DFT results

Ge2TeBr2 (R-3m), temperature: 600, doping: 20 | a constant relaxation time in r2SCAN with spin-orbit coupling | Seebeck coefficient with 10²⁰ electrons per cm³ at 600 K from the bands alone: -226 μV/K | Seebeck coefficient with 10²⁰ holes per cm³ at 600 K from the bands alone: 178 μV/K
Hg2O (P21/m), temperature: 600, doping: 20 | a constant relaxation time in r2SCAN with spin-orbit coupling | Seebeck coefficient with 10²⁰ electrons per cm³ at 600 K from the bands alone: -216 μV/K | Seebeck coefficient with 10²⁰ holes per cm³ at 600 K from the bands alone: 219 μV/K
NaCuTe (P4/nmm), temperature: 600, doping: 20 | a constant relaxation time in r2SCAN with spin-orbit coupling | Seebeck coefficient with 10²⁰ electrons per cm³ at 600 K from the bands alone: -135 μV/K | Seebeck coefficient with 10²⁰ holes per cm³ at 600 K from the bands alone: 203 μV/K
Y2GeCl2 (R-3m), temperature: 600, bands: hse06, doping: 20 | Boltzmann transport at a constant relaxation time (r2SCAN's bands fitted to HSE06's, with spin-orbit coupling) | Seebeck coefficient with 10²⁰ electrons per cm³ at 600 K from the bands alone: -248 μV/K | conductivity mass with 10²⁰ electrons per cm³ at 600 K: 0.40 mₑ | complexity factor with 10²⁰ electrons per cm³ at 600 K: 7.6 | peak power factor with electrons at 600 K for 10 fs: 51.0 μW/(cm K²) | peak power factor with electrons at 600 K for 10 fs along the best axis: 76.4 μW/(cm K²) | ratio of the best axis's peak power factor with electrons at 600 K to the worst axis's at that doping: 162.1
NaCdSb (Pnma), temperature: 600, doping: 20 | a constant relaxation time in r2SCAN with spin-orbit coupling | Seebeck coefficient with 10²⁰ electrons per cm³ at 600 K from the bands alone: -113 μV/K | Seebeck coefficient with 10²⁰ holes per cm³ at 600 K from the bands alone: 166 μV/K
cotunnite-type PbBr2 (Pnma), temperature: 600, bands: hse06, doping: 20 | Boltzmann transport at a constant relaxation time (r2SCAN's bands fitted to HSE06's, with spin-orbit coupling) | Seebeck coefficient with 10²⁰ electrons per cm³ at 600 K from the bands alone: -361 μV/K | conductivity mass with 10²⁰ electrons per cm³ at 600 K: 3.18 mₑ | complexity factor with 10²⁰ electrons per cm³ at 600 K: 1.3 | peak power factor with electrons at 600 K for 10 fs: 23.8 μW/(cm K²) | peak power factor with electrons at 600 K for 10 fs along the best axis: 42.4 μW/(cm K²) | ratio of the best axis's peak power factor with electrons at 600 K to the worst axis's at that doping: 3.4
B1 KH, temperature: 600, bands: hse06, doping: 20 | Boltzmann transport at a constant relaxation time (r2SCAN's bands fitted to HSE06's, with spin-orbit coupling) | Seebeck coefficient with 10²⁰ electrons per cm³ at 600 K from the bands alone: -236 μV/K | conductivity mass with 10²⁰ electrons per cm³ at 600 K: 0.53 mₑ | complexity factor with 10²⁰ electrons per cm³ at 600 K: 4.2 | peak power factor with electrons at 600 K for 10 fs: 36.9 μW/(cm K²) | peak power factor with electrons at 600 K for 10 fs along the best axis: 36.9 μW/(cm K²) | ratio of the best axis's peak power factor with electrons at 600 K to the worst axis's at that doping: 1.0
KAuTe (Pmma), temperature: 600, doping: 20 | a constant relaxation time in r2SCAN with spin-orbit coupling | Seebeck coefficient with 10²⁰ electrons per cm³ at 600 K from the bands alone: -138 μV/K | Seebeck coefficient with 10²⁰ holes per cm³ at 600 K from the bands alone: 234 μV/K
Li4SrP2 (P63/mmc), temperature: 600, bands: hse06, doping: 20 | Boltzmann transport at a constant relaxation time (r2SCAN's bands fitted to HSE06's, with spin-orbit coupling) | Seebeck coefficient with 10²⁰ electrons per cm³ at 600 K from the bands alone: -253 μV/K | conductivity mass with 10²⁰ electrons per cm³ at 600 K: 0.72 mₑ | complexity factor with 10²⁰ electrons per cm³ at 600 K: 3.4 | peak power factor with electrons at 600 K for 10 fs: 32.1 μW/(cm K²) | peak power factor with electrons at 600 K for 10 fs along the best axis: 52.4 μW/(cm K²) | ratio of the best axis's peak power factor with electrons at 600 K to the worst axis's at that doping: 2.4
1T-SnSe2 (P-3m1) | a constant relaxation time in r2SCAN with spin-orbit coupling | Seebeck coefficient with 10²⁰ electrons per cm³ at 600 K from the bands alone: -227 μV/K | Seebeck coefficient with 10²⁰ holes per cm³ at 600 K from the bands alone: 338 μV/K
PtUO4 (C2/m), temperature: 600, doping: 20 | a constant relaxation time in r2SCAN with spin-orbit coupling | Seebeck coefficient with 10²⁰ electrons per cm³ at 600 K from the bands alone: -441 μV/K | Seebeck coefficient with 10²⁰ holes per cm³ at 600 K from the bands alone: 363 μV/K
PbTe (P63/mmc), temperature: 600, bands: hse06, doping: 20 | Boltzmann transport at a constant relaxation time (r2SCAN's bands fitted to HSE06's, with spin-orbit coupling) | Seebeck coefficient with 10²⁰ electrons per cm³ at 600 K from the bands alone: -118 μV/K | conductivity mass with 10²⁰ electrons per cm³ at 600 K: 0.19 mₑ | complexity factor with 10²⁰ electrons per cm³ at 600 K: 4.1 | peak power factor with electrons at 600 K for 10 fs: 21.9 μW/(cm K²) | peak power factor with electrons at 600 K for 10 fs along the best axis: 24.4 μW/(cm K²) | ratio of the best axis's peak power factor with electrons at 600 K to the worst axis's at that doping: 1.2